Simulation summary

Task: estimate the ωB97M-V//r2SCAN+rVV10 with a CCSD(T) cluster correction result for the reaction O-SiMe2(NMe2)* + HCOOH → O-SiMe2(O2CH)* + HNMe2 (co-reactant's ligand exchange; following O-H* + SiMe2(NMe2)2 → O-SiMe2(NMe2)* + HNMe2; the grafted Si is bonded to one O of the surface) on α-cristobalite SiO2(101) terminated by 4.9 non-geminal single silanol groups per nm² (in-plane supercell area 1.63 nm²) (remark: r2SCAN+rVV10 missed its lab check on barriers; the saddle may be that of another motion).
Answer: transition-state energy relative to the adsorbed state 0.35 eV, ETS relative to separated reactants 0.07 eV, Ea,rev (from adsorbed products) 0.84 eV and overall reaction barrier, maximum energy rise from any state to a subsequent state, including product desorption 0.35 eV

Task: estimate the HSE06-D3(BJ)//r2SCAN+rVV10 result for the reaction Cl* + H* → HCl(g) (recombinative desorption) at the two atoms of the upper terrace's last dimer (Si-Cl and Si-H) on otherwise H-covered Si(001)-2×1 with rebonded SB steps (4.73 nm² cell) (remark: r2SCAN+rVV10 missed its lab check on barriers; a bare dimer is flat rather than buckled in some state).
Answer: activation energy 2.63 eV, Ea,rev (from adsorbed products) 0.03 eV and overall reaction barrier, maximum energy rise from any state to a subsequent state, including product desorption 2.90 eV

Task: estimate the rev-vdW-DF2//r2SCAN+rVV10 result for the reaction SiH2Cl2(g) → SiH2Cl* + Cl* (dissociative adsorption; the two halves go to facing atoms of two dimer rows) at whichever two nearby dimer atoms give the lowest path (bare Ge and bare Ge) on clean germanium (001) 2×1 surface under an equibiaxial in-plane strain of +1.5% (in-plane supercell area 2.64 nm²) (remark: r2SCAN+rVV10 missed its lab check on barriers).
Answer: transition-state energy relative to the adsorbed state 0.04 eV, ETS relative to separated reactants -0.42 eV, reverse barrier height Eb,rev 0.56 eV and energetic span of the reaction path (largest rise from any state to a later one) 0.04 eV

Task: estimate the optB88-vdW//r2SCAN+rVV10 result for the reaction MoCl5 → MoCl4* + Cl* at a full inhibitor layer of benzotriazole (bound by benzotriazole → C6H4N3* + ½ H2; 5.0 per nm²) on clean TiN (100) facet (in-plane cell area 1.78 nm²) (remark: not checked against measurements; from a constrained structure, not a true saddle; its electronic state is in doubt; the adsorbed precursor is ionized, so this holds only at about one per cell).
Answer: ΔE‡ (from the adsorbed state) 4.87 eV